DFT results

We ran ωB97X-D3(BJ) on gaseous CdI2 (name: cadmium diiodide) and found that its centre-to-ligand Cd–I distance is 2.557 Å and its angle between two Cd–I bonds is 180 °.